At the DD-RSH-CAM level, Fe on Ga's site in GaAlSb2 (P-4m2) (an ordered alloy) shows a distance from the Fe atom to its nearest neighbour, Sb (charge 0) of 2.68 Å, a displacement of the Fe atom from the lattice site (charge 0) of 0.01 Å, a distance from the Fe atom to its nearest neighbour, Sb (charge -1) of 2.69 Å and a displacement of the Fe atom from the lattice site (charge -1) of 0.02 Å.